First-principles data

formula; system; method; zero-point correction to the barrier height measured from the adsorbed reactants [eV]; ZPE correction to the TS energy (relative to separated reactants) [eV]; zero-point energy correction to the adsorption energy before reaction [eV]; zero-point correction to the reaction energy (from the separated reactants to the product) [eV]
H-saturated Si(001)-(2×1) surface; reaction GaCH3(g) + H* → GaH(CH3)* (insertion in a surface bond) at a surface Si atom, cell area 2.36 nm²; r2SCAN+rVV10; -0.01; 0.02; 0.04; 0.05